Q: What does MACE-MPA-0 (machine-learned potential) give for intermetallic Ni2CuSn (#216)?
A: The minimum optical phonon frequency ω_min at the Γ point (imaginary modes negative) is 126.0 cm-1.

Q: What does rev-vdW-DF2 give for h-BN (#194) (sheared by +0.75% between the [11-20] and [1-100] axes)?
A: The minimum optical phonon frequency ω_min at the Γ point (imaginary modes negative) is 36.55 cm-1.

Q: What does r2SCAN+rVV10 give for 2H-WTe2 (P63/mmc)?
A: The minimum optical phonon frequency ω_min at the Γ point (imaginary modes negative) is 21.34 cm-1.

Task: estimate the PET-OMat-S (machine-learned potential) result for Pb4MgS4Se (Cm).
Answer: minimum optical phonon frequency ω_min at the Γ point (imaginary modes negative) 39.64 cm-1